DFT results

| Crystal | Symmetry | System | Functional | Remark | Surface energy [J m⁻²] |
|---|---|---|---|---|---|
| Sr₂CuO₂Cl(0001) | R3̄m | differently terminated | r²SCAN+rVV10 | may be polar | 1.59 |
| KPd3In2 | P6/mmm | (20-21) surface | r2SCAN | - | 0.91 |